D022 HfAl3 [I4/mmm] by r2SCAN, from the Fermi surface => average Drude plasma frequency 5.03 eV
B4 Ti3 [Immm] by r2SCAN, from the Fermi surface => average Drude plasma frequency 4.02 eV
alpha-MoB by r2SCAN, from the Fermi surface => average Drude plasma frequency 5.56 eV
Y3C2 [P-3m1] by r2SCAN, from the Fermi surface => average Drude plasma frequency 2.15 eV
Zr3HgO [Pm-3m] by PBEsol, from the Fermi surface => average Drude plasma frequency 3.61 eV
In1 Pt1 Y4 [F-43m] by r2SCAN, from the Fermi surface => average Drude plasma frequency 1.46 eV
Ga2 Ni2 Y1 [P4/nmm] by r2SCAN+rVV10, from the Fermi surface => average Drude plasma frequency 4.68 eV
Cu2 P1 Ti1 [I4_1/amd] by r2SCAN, from the Fermi surface => average Drude plasma frequency 3.12 eV
Ag3 Al1 Mg1 [P2_1/c] by r2SCAN, from the Fermi surface => average Drude plasma frequency 5.88 eV
Au3 Ta1 [I4/mmm] by r2SCAN, from the Fermi surface => average Drude plasma frequency 4.37 eV
filled skutterudite BaRu4Sb12 by r2SCAN, from the Fermi surface => average Drude plasma frequency 1.55 eV
Li1 Nb2 Ru3 [P-3m1] by r2SCAN, from the Fermi surface => average Drude plasma frequency 4.69 eV
Al6 La1 Ni1 [P4/mmm] by r2SCAN, from the Fermi surface => average Drude plasma frequency 4.21 eV
Pt6 Ti1 Zr1 [P6_3/mmc] by r2SCAN, from the Fermi surface => average Drude plasma frequency 1.79 eV
Hf3 Zn5 [Cmmm] by r2SCAN+rVV10, from the Fermi surface => average Drude plasma frequency 3.65 eV
Si4 Sr3 [C2/c] by r2SCAN, from the Fermi surface => average Drude plasma frequency 2.36 eV
Mo1 Zn3 [Pm-3m] by r2SCAN, from the Fermi surface => average Drude plasma frequency 4.01 eV
Rh2 Sb1 Sn1 [Pmc2_1] by r2SCAN, from the Fermi surface => average Drude plasma frequency 3.50 eV
Au1 Ta2 [P4_2/mnm] by r2SCAN, from the Fermi surface => average Drude plasma frequency 2.57 eV
Au4 Li1 Na2 [R-3m] by r2SCAN, from the Fermi surface => average Drude plasma frequency 4.14 eV
Ta4SiC2 [Cmcm] by r2SCAN, from the Fermi surface => average Drude plasma frequency 3.03 eV
C4 Ir1 Sc3 [C2/m] by r2SCAN, from the Fermi surface => average Drude plasma frequency 2.09 eV
beta-FeB [Pnma] by r2SCAN, from the Fermi surface => average Drude plasma frequency 3.17 eV
Be4 Ru1 [I4/m] by r2SCAN, from the Fermi surface => average Drude plasma frequency 2.77 eV